First-principles data

reaction Al(CH3)3* → Al(CH3)2* + CH3* on Al-terminated θ-CuAl2(001) precovered with 1.6 hfac per nm², 1.83 nm² cell, hfac: hexafluoroacetylacetonate by harmonic transition-state theory on optB88-vdW//rev-vdW-DF2 (remark: the same calculation in rev-vdW-DF2 missed its lab check on clean surfaces' barriers; the barrier may be far too high, as the path may not begin at the reactant's lowest pose; the surface itself rearranges; the layer rearranges into a higher form than its reference, and a lower one may exist; may be too fast, as any rise to the separated fragments isn't counted) → common logarithm of the reaction probability per surface collision from the gas phase at 300 °C, layer blocking not included -1.7
splitting of surface-bound CH₃OH into surface-bound CH₂OH and H on the ruthenium (0001) surface already carrying 1.3 ethylcyclopentadienyl ligands per square nanometer, 1.59 nm² surface supercell by harmonic transition-state theory on RPBE//rev-vdW-DF2 (remark: any barrier to entering the layer is left out) → common logarithm of the reaction probability per surface collision from the gas phase at 300 °C, layer blocking not included -12.3
reaction Mo(C6H6)2* → Mo(cyclo[CCHCHCHCHCH])(C6H6)* + H* on Mo(110) precovered with 4.6 NH per nm², 1.75 nm² surface supercell by harmonic transition-state theory on rev-vdW-DF2 (remark: this method missed its lab check on clean surfaces' barriers; any barrier to entering the layer is left out; may be too fast, as any rise to the separated fragments isn't counted) → common logarithm of the reaction probability per surface collision from the gas phase at 300 °C, layer blocking not included 0.0
reaction Ru(acac)3* → Ru(acac)2* + acac* on Al-terminated RuAl(100) precovered with 1.2 acac per nm², 1.61 nm² cell, acac: acetylacetonate by harmonic transition-state theory on rev-vdW-DF2 (remark: this method missed its lab check on clean surfaces' barriers; the path may rise further; any barrier to entering the layer is left out; only an estimate, as no saddle converged; may be too fast, as any rise to the separated fragments isn't counted) → common logarithm of the reaction probability per surface collision from the gas phase at 300 °C, layer blocking not included 0.0
splitting of chemisorbed SiI₂ into adsorbed SiI and an iodine adatom on Si-terminated MoSi₂(112) with the tetragonal structure by harmonic transition-state theory on r2SCAN+rVV10//rev-vdW-DF2 (remark: the same calculation in rev-vdW-DF2 missed its lab check on barriers) → log10 of the probability of reaction per surface impingement from the gas at 300 °C 0.0
reaction Ir(EtCp)(cod)* → Ir(cyclo[C(CHCH3)CHCHCHCH])(cod)* + H* on Ir(111) precovered with 0.6 (EtCp) per nm², 1.61 nm² cell, cod: 1,5-cyclooctadiene by harmonic transition-state theory on rev-vdW-DF2 (remark: this method missed its lab check on clean surfaces' barriers; any barrier to entering the layer is left out; may be too fast, as any rise to the separated fragments isn't counted) → common logarithm of the reaction probability per surface collision from the gas phase at 300 °C, layer blocking not included -0.5
reaction Rh(C2H4)2(Cp)* → Rh(C2H4)(Cp)* + C2H4* on Rh(111) precovered with 1.3 (Cp) per nm², 1.57 nm² surface supercell by harmonic transition-state theory on optB88-vdW//rev-vdW-DF2 (remark: the same calculation in rev-vdW-DF2 missed its lab check on clean surfaces' barriers; any barrier to entering the layer is left out; may be too fast, as any rise to the separated fragments isn't counted) → common logarithm of the reaction probability per surface collision from the gas phase at 300 °C, layer blocking not included -0.8
the reaction Ti(N(CH3)2)4* → Ti(N(CH3)2)3* + N(CH3)2* on Si-terminated C54-TiSi2(111) precovered with 8.8 Cl per nm², 1.82 nm² cell by harmonic transition-state theory on optB88-vdW//rev-vdW-DF2 (remark: the same calculation in rev-vdW-DF2 missed its lab check on clean surfaces' barriers; the surface itself rearranges; the layer rearranges into a higher form than its reference, and a lower one may exist; may include a further rebuilding of the surface; any barrier to entering the layer is left out; only an estimate, as no saddle converged; may be too fast, as any rise to the separated fragments isn't counted) → common logarithm of the reaction probability per surface collision from the gas phase at 300 °C, layer blocking not included -6.9
Si₃H₈(ads) → SiH₃SiH₂SiH₂(ads) + H(ads) on CoSi(100) with mixed Co/Si termination by harmonic transition-state theory on r2SCAN+rVV10//rev-vdW-DF2 (remark: the same calculation in rev-vdW-DF2 missed its lab check on barriers; it probably has a faster way to split; no saddle was found on the path; the slab's lower magnetic state isn't used) → log10 of the probability of reaction per surface impingement from the gas at 300 °C 0.0